According to HSE06, an interstitial Pt atom in romarchite (tin(II) oxide) (remark: a lower state may be missing; a further charge may be stable; this method missed its lab check) has an only stable charge of 0.00 e.
According to r2SCAN with HSE06 band edges, a substitutional Er impurity at the Zr site in monoclinic zirconium(IV) oxide in P2₁/c (remark: a further charge may be stable; this method missed its lab check) has an only stable charge of -1 e.
At the r2SCAN with HSE06 band edges level, a substitutional Sn impurity at the Si site in β-moly disilicide (remark: this method missed its lab check) shows an only stable charge of 0.00 e.
According to HSE06, a substitutional B impurity at the Al site in zinc blende aluminium antimonide has an only stable charge of 0.00 e.
According to r2SCAN with HSE06 band edges, a substitutional N impurity at the As site in zinc blende gallium monoarsenide has an only stable charge of 0.00 e.
At the r2SCAN with HSE06 band edges level, interstitial Ar in alpha-quartz SiO2 in P3221 (remark: a lower state may be missing) shows an only stable charge of 0.00 e.
According to DD-RSH-CAM, an interstitial O atom in diamond cubic elemental silicon (remark: a further charge may be stable; a lower state may be missing; this method missed its lab check) has an only stable charge of 0.00 e.
At the HSE06 level, a substitutional Zr impurity at the Ge site in rutile germanium(IV) oxide shows an only stable charge of 0.00 e.
According to HSE06, a substitutional Mg impurity at the Cd site in wurtzite cadmium monosulfide has an only stable charge of 0.00 e.
According to DD-RSH-CAM, a substitutional Co impurity at the Cd site in cadmoselite (cadmium(II) selenide) (remark: this method missed its lab check) has an only stable charge of 0.00 e.
At the r2SCAN+rVV10 with HSE06 band edges level, a substitutional Al impurity at the In site in zinc blende indium monoantimonide (remark: this method missed its lab check) shows an only stable charge of 0.00 e.
According to r2SCAN with HSE06 band edges, a substitutional Ca impurity at the Mg site in cubic magnesium monoxide in Fm3̄m has an only stable charge of 0.00 e.
At the DD-RSH-CAM level, a substitutional Y impurity at the Ga site in gallium(III) antimonide-I shows an only stable charge of 0.00 e.
At the r2SCAN with HSE06 band edges level, Ta on Ce's site in ceria (CeO2) in Fm-3m (remark: a further charge may be stable; this method missed its lab check) shows an only stable charge of 1 e.
According to r2SCAN with HSE06 band edges, a substitutional Zr impurity at the Ge site in zinc blende Ge₀.₅Si₀.₅ has an only stable charge of 0.00 e.
At the DD-RSH-CAM level, a substitutional In impurity at the Al site in cubic aluminium arsenide shows an only stable charge of 0.00 e.
At the DD-RSH-CAM level, a substitutional C impurity at the N site in wurtzite indium mononitride (remark: a further charge may be stable; this method missed its lab check) shows an only stable charge of 0.00 e.
At the DD-RSH-CAM level, a substitutional P impurity at the As site in cubic ordered In₀.₇₅Al₀.₂₅As in P4̄3m (an ordered alloy) shows an only stable charge of 0.00 e.
At the DD-RSH-CAM level, interstitial Ar in Cu2O in Pn-3m (remark: a lower state may be missing; a further charge may be stable; this method missed its lab check) shows an only stable charge of 0.00 e.
At the r2SCAN+rVV10 with HSE06 band edges level, a substitutional P impurity at the As site in zinc blende indium monoarsenide in F4̄3m (remark: this method missed its lab check) shows an only stable charge of 0.00 e.
According to r2SCAN with HSE06 band edges, an interstitial O atom in tetragonal ordered Ge₀.₂₅Si₀.₇₅ in P4̄m2 (an ordered alloy) (remark: a further charge may be stable; a lower state may be missing; this method missed its lab check) has an only stable charge of 0.00 e.
At the r2SCAN with HSE06 band edges level, Ga on In's site in bixbyite In2O3 in Ia-3 (on the 8a site with 6 O neighbours at a mean 2.18 Å) (remark: a further charge may be stable) shows an only stable charge of 0.00 e.
According to r2SCAN+rVV10 with HSE06 band edges, a substitutional N impurity at the P site in cubic ordered InAs₀.₂₅P₀.₇₅ in P4̄3m (an ordered alloy) has an only stable charge of 0.00 e.
According to DD-RSH-CAM, Pb at a substitutional site in diamond-cubic germanium (remark: this method missed its lab check) has an only stable charge of 0.00 e.